PtAl (Cmcm); GGA-PBE; ρ 12.18 g/cc; energy above the convex hull of competing phases 206 meV atom⁻¹; atomisation energy per atom 5.31 eV atom⁻¹; total density of states (TDOS) at EF 0.33 per eV per atom [experimental value: PtAl (P213): density = 12.8 g/cm³ (X-ray)]
CrB-type YbSi; r2SCAN+rVV10; ρ 7.77 g/cc; energy above the convex hull of competing phases -41 meV atom⁻¹; atomisation energy per atom 4.29 eV atom⁻¹; total density of states (TDOS) at EF 1.03 per eV per atom [experimental value: density = 8.169 g/cm³ (X-ray)]
NaCuNb2S4 (R-3m); BEEF-vdW; ρ 4.55 g/cc
TaNBr2 (Imm2); r2SCAN+rVV10; ρ 6.29 g/cc; energy above the convex hull of competing phases 431 meV atom⁻¹; atomisation energy per atom 4.75 eV atom⁻¹
Li2Si2O5 (Pbcn); r2SCAN meta-GGA; ρ 2.51 g/cc; atomisation energy per atom 5.80 eV atom⁻¹ [experimental value: Li2Si2O5 (Cc): density = 2.454 g/cm³]
PrZr2F11 (Ibam); r2SCAN meta-GGA; ρ 4.08 g/cc; energy above the convex hull of competing phases 10 meV atom⁻¹
Ni5CuSi2 (P4/mmm); GGA-PBE; ρ 7.83 g/cc; energy above the convex hull of competing phases 48 meV atom⁻¹; atomisation energy per atom 4.94 eV atom⁻¹; total density of states (TDOS) at EF 0.44 per eV per atom
RbBe2F5 (P4132); r2SCAN meta-GGA; ρ 2.89 g/cc; energy above the convex hull of competing phases 17 meV atom⁻¹; atomisation energy per atom 5.01 eV atom⁻¹
Nd2TeS2 (P-3m1); r2SCAN+rVV10; ρ 5.55 g/cc; energy above the convex hull of competing phases 2 meV atom⁻¹
Sr3H4(BH4)2 (C2/c); r2SCAN meta-GGA; ρ 2.64 g/cc; energy above the convex hull of competing phases -4 meV atom⁻¹; atomisation energy per atom 3.21 eV atom⁻¹
NbGeSb (I4/mmm); GGA-PBE; ρ 8.13 g/cc; energy above the convex hull of competing phases 151 meV atom⁻¹; atomisation energy per atom 4.65 eV atom⁻¹; total density of states (TDOS) at EF 0.63 per eV per atom
SrSn3S4 (Cm); r2SCAN+rVV10; ρ 4.67 g/cc; energy above the convex hull of competing phases 3 meV atom⁻¹; atomisation energy per atom 4.09 eV atom⁻¹
sphalerite (ZnS); r2SCAN+rVV10; ρ 4.18 g/cc; energy above the convex hull of competing phases -571 meV atom⁻¹; atomisation energy per atom 3.35 eV atom⁻¹ [experimental value: density = 4.1 g/cm³ (sphalerite), cohesive energy = 3.16 eV per atom (zinc blende)]
AcCl3 (P63/m); r2SCAN meta-GGA; ρ 4.71 g/cc; energy above the convex hull of competing phases -1463 meV atom⁻¹; atomisation energy per atom 4.74 eV atom⁻¹ [experimental value: density = 4.81 g/cm³ (hexagonal, 293 K)]
YPd2P2 (I4/mmm); GGA-PBE; ρ 7.24 g/cc; energy above the convex hull of competing phases 30 meV atom⁻¹; atomisation energy per atom 4.67 eV atom⁻¹; total density of states (TDOS) at EF 0.26 per eV per atom
Hf4Ga2C3 (R-3m); r2SCAN meta-GGA; ρ 11.28 g/cc; atomisation energy per atom 6.87 eV atom⁻¹; total density of states (TDOS) at EF 0.149 per eV per atom